DFT-r2SCAN run on HfZrRuSi2 (C2/m) finished: mean bond length at the Ru site for 4-fold coordination = 2.382 Å